Calculated properties

| formula | symmetry | method | photon energy hν at the 1 per micron onset of direct absorption [eV] | calculated optical absorption onset relative to Eg [eV] | photon energy hν at the 10 per micron onset of direct absorption [eV] | optical absorption coefficient for vertical transitions at a wavelength of 589 nm [per μm] | photovoltaic efficiency limit of a 0.5 μm film from direct optical transitions [%] |
|---|---|---|---|---|---|---|---|
| Fr2NpO4 | I4/mmm | r²SCAN shifted to the HSE06 gap | 3.98 | 0.67 | 4.05 | 0.00 | 0.1 |
| La2O4Zn | C2/m, No. 12 | r²SCAN shifted to the HSE06 gap | 4.95 | 0.32 | 5.87 | 0.00 | 0.0 |